C6 Hf5 Zr1 in C2/m by DFT-r2SCAN -> shear modulus G 190 GPa, elastic modulus (E) 453 GPa